Calculated properties

Formula, Space group, Theory, Remark, Signed distance to the hull of all other phases (positive above) [meV per atom]
Al2BiSb, I-42d, r²SCAN+rVV10, with spin-orbit coupling, 34